* O interstitial near the amorphous ZrO2/amorphous SiO2 interface, d = 0.4 Å into a-ZrO2 (interface 1), coordination 1 O + 1 Zr for charge +2 and 1 Si + 1 Zr for charge -2: HSE06 (remark: one site in one model; includes a wider rearrangement of the stack; not converged with the cell's size; this method missed its lab check) defect level (0/-2) above EV of a-SiO2 2.12 eV, (0/-2) charge transition level below the CBM of amorphous SiO2 5.36 eV
* Ge vacancy near the SiO2/Si0.75Ge0.25(110) interface (Si0.75Ge0.25 strained to Si), 8.7 Å into Si0.75Ge0.25 from interface no. 1, site having 2 Ge and 2 Si atoms as bonding partners: HSE06 (remark: one site in one model; one charge is only metastable; this method missed its lab check) defect level (+1/0) above EV of a-SiO2 3.65 eV, (+1/0) charge transition level below the CBM of amorphous SiO2 3.82 eV, -2/-3 CTL relative to the Si0.75Ge0.25 VBM 1.21 eV, depth of the (-2/-3) level below the Si0.75Ge0.25 conduction band minimum -0.31 eV, defect level (-2/-3) above EV of a-SiO2 5.04 eV, (-2/-3) charge transition level below the CBM of amorphous SiO2 2.44 eV
* interstitial-type O defect near the interface of an orthorhombic Hf0.5Zr0.5O2(100) layer on non-crystalline SiO2, 4.8 Å from interface 1 in a-SiO2, bonded to 2 Si for q = 0 and to 2 Si for q = -2: HSE06 (remark: one site in one model; a metastable level; the defect moves or rebonds away from this site; its depth differs with its charge; this method missed its lab check) defect level (-1/-2) above EV of a-SiO2 3.67 eV, (-1/-2) charge transition level below the CBM of amorphous SiO2 3.80 eV